We ran HSE06 on r2SCAN geometries on an O atom (bonded to 2 In and 1 Ga; 3.44 Å from the defect) at an O vacancy (charge +2; the missing O was bonded to 3 In and 1 Zn; nearest metals Zn at 2.2 Å, In at 2.4 Å, In at 2.5 Å, In at 2.6 Å and In at 3.0 Å) in amorphous In-Ga-Zn-O (In:Ga:Zn = 5:1:3) (remark: such values missed their lab check; a learned potential made the glass) and found that its ¹⁷O C_Q is 5.80 MHz.
We ran PBEsol at r2SCAN's lattice on C on As's site next to Te on As's site in zinc-blende GaAs (F-43m) (charge 0, Cs symmetry, local vibrational mode: the highest of 3, mainly a stretch of Ga-C) and found that its harmonic frequency calculated in the 64-atom host supercell with one k-point is 570 1/cm.
We ran r2SCAN-D4/SMD//B3LYP-D4 with 12 explicit outer waters on the reaction [Ge(OH)₅]⁻(aq) + C₂H₅NO₂(aq) ⇌ [Ge(C₂H₃NO₂)(OH)₃]⁻(aq) + 2 H₂O (ligand, in any protonation state: acetohydroxamate) (remark: not checked against measurements, and ωB97M-V/SMD's mean absolute error on binding constants is 2.5 log units) and found that its log_10 K (25 °C) is 5.4.
When an O vacancy with 2 N in place of 2 O beside it near the interface of amorphous SiO2 on β-Ga2O3(-201) (1.0 Å into the β-Ga2O3 from interface 1) is calculated with HISS (remark: one site in one model; shallow levels aren't counted; involves a charge at which two N have bonded as N2 or its anion; the defect moves or rebonds away from this site; includes a wider rearrangement of the stack), the stable charge with the Fermi level at the VBM of β-Ga₂O₃ is 4 e and the lowest-formation-energy charge state, E_F at CBM of β-Ga₂O₃ is 0.00 e.
We ran PBEsol ΔSCF on r2SCAN geometries on the (Cᵢ–Sn_{C}) defect complex in diamond (carbon) (charge -2, atom: C with 3 C at 1.32 to 1.38 Å and 1 Sn at 2.46 Å, part of the defect) (remark: such values missed their lab check; one k-point can split like atoms by about 0.3 eV) and found that its ΔBE(C 1s) vs. defect-free bulk is -7.01 eV.
When Ca_{Sn} in rutile tin dioxide (P4₂/mnm) (charge -1, spin 1/2, about Cs symmetry, nucleus: Sn with 6 O at 1.96 to 2.14 Å, 2.14 Å from the atom with the most spin) is calculated with PBEsol on HSE06 geometries (remark: the isotropic part lacks core polarization), the isotropic component of the tin-119 hyperfine tensor is 147 MHz and the A_dip(¹¹⁹Sn) (A∥ = A_iso + 2A_dip) is 3.35 MHz.
When an In atom (with a share of the trapped electrons; neighbours O at 2.12, 2.13, 2.25, 2.28 and 2.37 Å; nearest metal In at 2.80 Å; 2.38 Å from the defect) at an O vacancy with one H 3.0 Å away (charge -1; as H on metal; the missing O was bonded to 2 In and 1 Zn; the metals nearest to the vacant site are In at 1.4 Å, In at 2.4 Å, Zn at 2.6 Å, Ga at 3.1 Å and In at 3.7 Å) in a-InGaZnO₄ (low density, 4.75 g/cc) is calculated with LAK ΔSCF on r2SCAN geometries (remark: not checked against measurements; a learned potential made the glass; metals trap two of the electrons, and in HSE06 such forms are almost never as stable as charge +1; without the cell's charged background, about 0.2 eV higher per unit of positive charge), the XPS chemical shift ΔE_b of the In 3d level relative to its mean in the defect-free film is -0.29 eV.
We ran r2SCAN+rVV10 on the band of the O-H stretch of hydrogen-bonded OH bonded to Si (the higher in wavenumber of 2 such; one mode per cell) at the reacting site before the step O-H* + O-MoCl4* → (O)2MoCl3* + HCl (earlier: MoCl5 binds at O-H and loses Cl as HCl) on amorphous SiO₂ with 4.1 OH/nm² (1.5 nm² cell) (remark: one small patch, and a learned potential made the glass) and found that its mean bond distance of the stretching bonds is 0.968 angstrom, its axial component of the bond's Cartesian interatomic force constant is 47.1 eV/Å² and its H-bond length d(H···O) is 2.11 angstrom.